Simulation summary

crystal	symmetry	system	functional	remark	result
(0001) surface of α-quartz (SiO₂) with 9.7 geminal silanol groups per nm²	-	I atom (bonded to Hf; one of 4 alike) of intact adsorbed HfI4, coverage 0.70 × 10¹⁴ cm⁻²	HSE06 ΔSCF on r2SCAN+rVV10 geometries	not checked against measurements	core-level I 3d5/2 binding-energy shift (relative to I bonded to Hf in gaseous HfI4) -1.15 eV
Si(100)-(2×1):H,OH with one of each on every dimer and all OH along the same edge of the row	-	C atom (bonded to 3 H and Ga; one of 3 alike) of intact adsorbed GaMe3, coverage 0.85 × 10¹⁴ cm⁻²	HSE06 ΔSCF on r2SCAN+rVV10 geometries	not checked against measurements	core-level C 1s binding-energy shift (relative to C bonded to 3 H and Ga in gaseous GaMe3) -1.96 eV
CH₃C(CH₃)N adsorbed on the W(110) surface	-	-	RPBE//rev-vdW-DF2	the same calculation in rev-vdW-DF2 missed its lab check	formation energy (against CH4(g), NH3(g) and H2(g)) 2.02 eV
the gas-phase reaction Ru(cod)(CO)3 → Ru(CO)3 + cod	-	cod: 1,5-cyclooctadiene	a collision-limit estimate on PBE0-D3(BJ)	not checked against measurements	log10 of an upper bound on the high-pressure rate constant in s⁻¹ (200 °C) -6.4; log10 of an upper bound on the high-pressure rate constant in s⁻¹ (300 °C) -1.7; log10 of an upper bound on the high-pressure rate constant in s⁻¹ (400 °C) 1.5
a-In-Ga-O (cation ratio In:Ga = 1:5)	-	O atom (neighbours Ga at 1.88 Å (which has 4 O), Ga at 1.88 Å (3 O), Ga at 1.97 Å (5 O); 2.94 Å from the defect) at an O vacancy (charge +1; the missing O was bonded to 1 In and 2 Ga; nearest metals Ga at 1.8 Å, Ga at 2.0 Å, In at 2.1 Å, Ga at 3.6 Å and Ga at 3.6 Å)	LAK on r2SCAN geometries	a learned potential made the glass; this form is never the stable one in HSE06	net s spin on the atom (in its PAW sphere) 0.005 electrons; net p spin on the atom (in its PAW sphere) 0.050 electrons
clean anatase TiO₂(101)	-	in-plane supercell area: 1.16 nm2	HSE06//r2SCAN+rVV10	-	highest occupied level of the slab (relative to vacuum) -8.47 eV; lowest unoccupied level of the slab (relative to vacuum) -4.59 eV
the gas-phase dissociative ionization e⁻ + Fe(C2H4)(CO)3 → Fe(C2H4)(CO)2⁺ + CO + 2 e⁻	-	-	r2SCAN-D4//ωB97X-D3(BJ)	not checked against measurements; a ground state's spin is unsure	thermochemical threshold energy at 0 K 8.77 eV
an isolated pair of neutral Br and Ba atoms	-	lowest electronic state found, spin-unrestricted	scalar-relativistic LDA	unlike r2SCAN's	net number of unpaired spins (1.4 Å apart) 1
As dangling bond (backed by one As, one Ga and one In) with added F near the interface of Al2O3 on As-terminated In0.5Ga0.5As(001)	-	d = 0.9 Å into In₀.₅Ga₀.₅As, interface 1: upper As-term. In₀.₅Ga₀.₅As(001)/Al₂O₃	TASK	one site in one model; shallow levels aren't counted; a lower structure may be missing; the passivant doesn't stay bonded at the defect; the defect moves or rebonds away from this site	stable charge with the Fermi level at the VBM of In0.5Ga0.5As -1 e; stable charge with the Fermi level at the CBM of In0.5Ga0.5As -2 e
CN adsorbed on Ir(111) already carrying 3.9 C adatoms per square nanometre	-	periodic surface cell of 1.03 square nanometres	rev-vdW-DF2	the search may have missed a lower arrangement of the layer	net Bader charge on the adsorbate -0.41 e; work function change on adsorption 0.92 eV; highest harmonic wavenumber of the adsorbate 2099 cm-1
Y- and Ta-codoped o-ZrO₂ (Pca2₁), Y at 12.5% and Ta at 12.5% of the cation sublattice	-	zero stress, single Zr₂₄Y₄Ta₄O₆₄ SQS cell, homogeneous polarization switching with polar and spacer layers interchanged	r2SCAN	not checked against measurements	energy of the reversed state relative to the start, with the dopants left in place -6.6 meV per formula unit; spontaneous polarization (half the charge switched along c) 49.6 μC/cm²
Si at the Σ3 (111)[1-10] symmetric tilt grain boundary in fcc Rh	-	substituting for Rh on the boundary plane, one solute atom per 0.75 nm²	r2SCAN	this method missed its lab check	segregation energy from a substitutional site in bulk Rh (negative if bound) -0.05 eV
H adatom layer on RuAl(110) terminated by both Al and Ru atoms	-	periodic surface cell of 1.01 square nanometres	optB88-vdW//rev-vdW-DF2	not checked against measurements	mean formation energy per adsorbate (1.0 per nm², against H2(g)) -0.60 eV; mean formation energy per adsorbate (3.9 per nm², against H2(g)) -0.64 eV; mean formation energy per adsorbate (7.9 per nm², against H2(g)) -0.66 eV; mean formation energy per adsorbate (9.9 per nm², against H2(g)) -0.59 eV; mean formation energy per adsorbate (11.8 per nm², against H2(g)) -0.54 eV; mean formation energy per adsorbate (13.8 per nm², against H2(g)) -0.51 eV
AlH₃Cl(a) → AlH₃(a) + Cl(a) on the Al-terminated (001) face of θ-CuAl₂	-	-	harmonic transition-state theory on rev-vdW-DF2	this method missed its lab check on barriers	log10 of the forward rate constant in s⁻¹ (200 °C) 9.4; log10 of the forward rate constant in s⁻¹ (300 °C) 10.1; log10 of the forward rate constant in s⁻¹ (400 °C) 10.6; log10 of the backward rate constant in s⁻¹ (300 °C, per site at unit coverages) 10.4
InGaZnO4	P2/m	Cr on Ga's site, with its cations ordered, net spin 1 μB at charge +2 and 2 μB at charge +1	DD-r2SCAN	such values missed their lab check	emission width at 0 K (electron capture at charge +2) 0.55 eV
β-Si₃N₄	-	S substitutional on N, nitrogen site having 3 silicon neighbours, mean distance 1.74 Å, excess of spin-up over spin-down worth 1 μB at charge -2 and 0 μB at charge -3, charge -3 relaxed to a metastable form	DD-r2SCAN	it has rearranged away from the named sites; one charge is never the lowest (negative U); such values missed their lab check	relaxation energy (charge -2, from the geometry of charge -3) 1.12 eV; Huang Rhys factor (charge -2, from the geometry of charge -3) 30; effective phonon energy (charge -2, along the -2/-3 configuration coordinate) 33 meV; relaxation energy (charge -3, from the geometry of charge -2) 1.07 eV; Huang Rhys factor (charge -3, from the geometry of charge -2) 22; effective phonon energy (charge -3, along the -2/-3 configuration coordinate) 42 meV